Nb-Rh-Pt compound Nb₂Rh₅Pt₅ (C2/m), (100) face, 5.2 Å film by HISS → near-Fermi-level density of states (DOS, window half-width ≈ 0.2 eV) 0.582 states/eV per atom
BeP2 (C2/c) by r²SCAN+rVV10 → formation energy -0.40 eV/atom